First-principles data

Zn3Cs2TeS3 in P21/c by HSEsol → net moment 0.0 μB/atom
LaPt2Sn2 in P21/m by DFT (r2SCAN) → volume 24 Å³/atom
Nb4O5 in I-4m2 by DFT (r2SCAN) → net moment 0.0 μB/atom
BaSbF in Pnma by hybrid DFT (HSE06) → theoretical band gap 0.0 eV
SnAl2Mg3Yb3 in P-62m by DFT (r2SCAN) → density 5.68 g/cm³, energy above competing phases 64 meV/atom, cohesive energy 2.76 eV/atom, states at Fermi level 0.93 per eV per atom
Al4CO4 in Cc by DFT (r2SCAN) → energy of formation -2.5 eV/atom; vs measured: Al4CO4 (phase not stated): formation enthalpy -557.8 kcal/mol (298 K, critically assessed value)
BaSiOSe2 in P212121 by DFT (PBE) → theoretical band gap 3.2 eV
WGdRa2O6 in P63/mmc by hybrid DFT (HSE06) → volume 16 Å³/atom